Simulation summary

formula	symmetry	theory	formation energy per atom [eV/atom]	measured
tetragonal LaZrPtH	#129	DFT (r2SCAN)	-0.81	-
cubic ThRu	#221	DFT-PBE	-0.31	ThRu (orthorhombic, Cmcm): formation enthalpy = -121.8 kJ/mol (298 K)